Calculations on a surface W atom (bonded to 10 W, and to F of the adsorbate; 0.1 Å above the adsorbate-free surface's top heavy atom; one of 7 alike) beside the adsorbed product of the step WF5* → WF4* + F* (earlier: WF6 dissociates at its bond to F) on bare W(110) slab (θ = 0.88 nm⁻²) with RPBE ΔSCF on r²SCAN+rVV10 geometries (remark: its lab check passed, but had no case like this; the product may have lower forms) yield a W 4f7/2 BE (vs. E_F, one-point calibration to experiment) of 31.44 eV and a tungsten 4f7/2 core-electron binding energy shift (ΔCEBE) from the same level in the substrate of 0.05 eV.